DFT results

PtNi₃ in C2/m, No. 12 by MACE-MPA-0 (machine-learned potential) -> cell volume per atom 12 Å³/atom